First-principles data

Formula & System & Functional & Remark & Result \\
\hline
Cl on O's site in amorphous In-Ga-Zn oxide (In:Ga:Zn = 1:4:1) & at an O site originally bonded to Ga at 1.85 Å, Ga at 1.90 Å, Ga at 2.13 Å, Zn at 2.20 Å & HSE & a learned potential made the glass; not checked against measurements; one site in one model & (-/+) transition level below the conduction band -0.16 eV \\
gas-phase ligand exchange Pt(CH3)2(cod) + Al(CH3)2Cl → Pt(CH3)(cod)Cl + Al(CH3)3 & cod: 1,5-cyclooctadiene & ωB97X-D3(BJ) & - & Pt-Cl distance (new bond, first product) 2.31 angstrom; Pt-Cl Mayer BO (bond formed, product 1) 0.78; Hirshfeld charge of Pt in the first product 0.39 e; distance between the newly bonded Al and C atoms in the second product 1.96 angstrom; MBO(Al–C) for the new bond in the second product 1.05; Hirshfeld (stockholder) charge on the second product's Al atom 0.59 e \\